## clean strained Si(001)-(2×1), ε_∥ = +1.5%, reaction Si2H6(g) → SiH3* + SiH3* (dissociative adsorption; the two halves go to the two atoms of one dimer) at whichever two nearby dimer atoms give the lowest path (bare Si and bare Si), periodic surface cell, 2.44 nm²
rev-vdW-DF2//r2SCAN+rVV10 results
remark: not checked against measurements
E_ads before reaction (negative = bound): -0.53 eV
energy of the product relative to the separated reactants: -2.41 eV

## P_Mo substitutional defect at the coincidence-site interface of tetragonal-phase MoSi2(110) and Ta-terminated WC-structured TaN(0001), solute substitution for Mo at a distance of 0.5 Å from the interface plane, one solute per 0.71 nm², 4:9 surface-cell coincidence, 0.1° rotation, strain on TaN 2.8% and 2.5%
r2SCAN results
remark: not checked against measurements; an idealized interface, with no sites tried inside the TaN; the solute relaxes over 1 Å off that site
E_seg relative to a substitutional site in bulk MoSi2 (negative if bound): -2.53 eV

## an extra Cu atom in amorphous HfAl2O5, mean over cells' lowest sites
PBEsol on r2SCAN geometries results
remark: not checked against measurements; a learned potential made the glass
(2+/+) double donor level above the valence band: 1.03 eV

## gas-phase ion-pair formation e⁻ + Hf(EtCp)(NMe2)3 → Hf(NMe2)3⁺ + EtCp⁻ + e⁻
B2GP-PLYP-D3(BJ)//ωB97X-D3(BJ) results
remark: not checked against measurements
minimum energy thermochemically required for the reaction at 0 K: 7.95 eV

## copper in Fm-3m, Mn solute–vacancy exchange jump into a neighboring Cu site, migration path of 2.53 Å, initial-to-final site vector (0, 0.5, 0.5) in crystal coordinates
r2SCAN + a wind-force scattering model results
remark: this method missed its lab check; the functionals differ widely
wind effective charge–resistivity product K for current along the hop direction (negative if the atom is pushed with the electrons): -40 micro-ohm cm

## gaseous SiHF2I, name: difluoroiodosilane
binary-encounter-Bethe (BEB) theory on Hartree-Fock orbitals with an ωB97M-V threshold results
remark: not checked against measurements
⟨σ_ion v⟩ for Maxwellian electrons at kT_e = 2 eV: 2.9e-16 m³/s
⟨σ_ion v⟩ for Maxwellian electrons at kT_e = 3 eV: 2.3e-15 m³/s
⟨σ_ion v⟩ for Maxwellian electrons at kT_e = 5 eV: 1.4e-14 m³/s
⟨σ_ion v⟩ for Maxwellian electrons at kT_e = 10 eV: 6.7e-14 m³/s

## gaseous IrO2
ωB97M-V//PBE0-D3(BJ) results
ground-state spin multiplicity: 2

## O2* → 2 O* on EtCp-precovered Ir(111) (1.2 EtCp/nm²), cell cross-section 1.61 nm^2
harmonic transition-state theory on RPBE//rev-vdW-DF2 results
log₁₀ of the forward rate constant k_f (s⁻¹) at 200 °C: 11.0
log₁₀ of the forward rate constant k_f (s⁻¹) at 300 °C: 11.4
log₁₀ of the forward rate constant k_f (s⁻¹) at 400 °C: 11.6
log10 k_b (s⁻¹ per site, unit coverages) at 300 °C: -5.9